HSE12s+SOC gives Zr2N (Pnnm) (remark: doubtful: it includes the strain energy of another functional's geometry) an energy per atom referenced to the P42/mnm structure of 0.04 meV atom⁻¹.
r2SCAN+D3(BJ) predicts that magnesium sulfide (P63mc) (remark: doubtful: it includes the strain energy of another functional's geometry) has an energy per atom referenced to the P42/mnm structure of -28.23 meV atom⁻¹.